Computed values

Calculations on an O atom (bonded to 1 In, 1 Ga and 1 Zn; 2.90 Å from the defect) at an O vacancy holding one H (charge +1; as H on metal; the missing O was bonded to 2 In, 1 Ga and 1 Zn; nearest metals Ga at 2.0 Å, In at 2.0 Å, In at 2.5 Å, Zn at 2.8 Å and Zn at 3.5 Å) in low-density amorphous InGaZnO₄ (4.75 g/cm³) with HSE06 on r2SCAN geometries (remark: such values missed their lab check; a learned potential made the glass) yield a quadrupole coupling C_Q of ¹⁷O of 6.60 MHz.